{"compound": "reaction Al(N(CH3)2)2(EtCp)* → Al(N(CH3)2)2* + (EtCp)* on Al-terminated RuAl(100)", "method": "harmonic transition-state theory on optB88-vdW//rev-vdW-DF2", "remark": "the same calculation in rev-vdW-DF2 missed its lab check on barriers", "log10 of the forward rate constant in s⁻¹ at 200 °C": 8.2, "log10 of the forward rate constant in s⁻¹ at 300 °C": 9.2, "log10 of the forward rate constant in s⁻¹ at 400 °C": 10.0, "log10(k_rev/s⁻¹) at 300 °C, per site at unit coverages": 9.6, "log10 of the probability of reaction per surface impingement from the gas at 300 °C": 0.0}